Computed values

trigonal Ga4Te3S (P3m1), -3% biaxial (0001) strain at constant perpendicular cell length
functional: PET-OMat-S+D3(BJ) (machine-learned potential)
remark: without LO-TO splitting
highest zone-center phonon: 304 cm-1

rhombohedral ZrSiC2 (R3m)
functional: PET-OMat-S (machine-learned potential)
elastic constant C44: 23.31 GPa
Poisson's ratio (Hill average): 0.341
longitudinal speed of sound in a polycrystal: 7.172 km/s
transverse speed of sound in a polycrystal: 3.526 km/s
elastic Debye temperature: 494.4 K

Pb3Ti2SnO9 (Pm), +2.25% biaxial strain in the (001) plane
functional: DFT-r2SCAN
volume: 13.5 Å³/atom

trigonal TaMoSe4 (P-3m1)
functional: DFT-PBEsol
density of states within about 0.4 eV of the Fermi level: 0.353 states/eV per atom

theta-aluminium oxide, [010] axis strained uniaxially by +4.5%
functional: GLLB-SC
electron effective mass: 0.41 m_e

monoclinic CuGaW2O8 (P2), [100] axis strained uniaxially by -1%
functional: DFT-PBE
volume: 11.1 Å³/atom

monoclinic HfZrSi3Ge (Cm)
functional: DFT-r2SCAN
density: 7.009 g/cm³
mean distance to the nearest neighbour: 2.579 Å
lattice constant a: 7.405 Å
lattice constant b: 7.349 Å
lattice constant c: 7.656 Å
β of the conventional cell: 104.0 °

monoclinic Pt4SiGe3 (Pm), biaxially strained by +3% in the (100) plane
functional: DFT-r2SCAN
density of states within about 0.2 eV of the Fermi level: 0.310 states/eV per atom
energy relative to the unstrained cell: 18.28 meV/atom
mean in-plane stress, positive in tension: 5.915 GPa